First-principles data

When the reaction Si-CH3 + CH3OH → Si-OCH3 + CH4 of one molecule with one Si-CH3 bond in hydrogenated a-SiC containing 42 atom % H (Si₄₀C₄₄H₆₀ supercell) (representative Si–C bond of 1.88 Å, attacked Si 4-coordinated by C, leaving C bonded to 3 H and 1 Si at 106°, 108° and 120° to the bond, transition state) is calculated with r2SCAN+rVV10 (remark: the glass is a bond-switching model), the imaginary-mode wavenumber with the rest of the host held rigid is 921 cm^-1, the separation between the Si under attack and the departing C is 2.34 Å, the distance of the molecule's oxygen atom from the attacked silicon atom is 1.86 Å, the interatomic distance between the reacting molecule's O and the migrating H is 1.07 Å and the leaving C–transferred H separation is 1.53 Å.
We ran r2SCAN+rVV10 on the reaction Nb-O + H2 → Nb-H + H-O of one molecule with one Nb-O bond in Nb₂O₅ glass (at one 1.88 Å bond picked for a low transition state and for a low product, with the attacked Nb bonded to 5 O, and the leaving O to 2 Nb at an angle of 99° to the bond, at the transition state) (remark: a learned potential made the glass; reducing the cations instead may be far more favourable; the attacked bond doesn't fully break) and found that its imaginary-mode wavenumber with the rest of the host held rigid is 1111 cm^-1, its separation between the Nb under attack and the departing O is 2.08 Å, its Nb–H distance (attacked atom to the molecule's attacking atom) is 1.95 Å, its distance between the attacking H of the molecule and the transferred H is 0.96 Å and its leaving O–transferred H separation is 1.29 Å.